Simulation summary

Ta5Si3N in P6_3/mcm, hexagonal, neutral silicon vacancy, 36-atom cell, μ_i = μ_i(pure element) by PBEsol => defect formation energy 2.99 eV